At the r²SCAN+rVV10 level, rhombohedral BaSrPdAl [R3m, rhombohedral] shows a bulk modulus of 19 GPa.
According to r2SCAN, tetragonal ScTa$_2$Ru$_3$ [P4/mmm, tetragonal] has a bulk modulus of 219 GPa.
According to r2SCAN, tetragonal Cu$_6$ZnFe$_2$Sn$_3$S$_{12}$ [I$\bar{4}$, tetragonal] has a bulk modulus of 76 GPa.
At the r2SCAN level, CoPt2Cu [P4/mmm] shows a bulk modulus of 223 GPa.
At the r2SCAN level, tetragonal MgNiCu$_2$ [P4/mmm, tetragonal] shows a bulk modulus of 128 GPa.
At the r2SCAN level, tetragonal Ag$_4$Zn$_4$Al [I4/mmm, tetragonal] shows a bulk modulus of 106 GPa.
At the r2SCAN level, Cu4Au3 [Immm] shows a bulk modulus of 159 GPa.
According to r2SCAN, Ag2IrO4 [C2/m] has a bulk modulus of 116 GPa.
According to r2SCAN, orthorhombic NbSi [Pnma, orthorhombic] has a bulk modulus of 197 GPa.
At the r²SCAN+rVV10 level, monoclinic BaB$_2$Se$_4$ [Cc, monoclinic] shows a bulk modulus of 32 GPa.
According to r2SCAN, orthorhombic Sr$_2$Ni$_2$Ir [Immm, orthorhombic] has a bulk modulus of 62 GPa.
According to r²SCAN+rVV10, rhombohedral Sr$_2$FeIr [R3m, rhombohedral] has a bulk modulus of 31 GPa.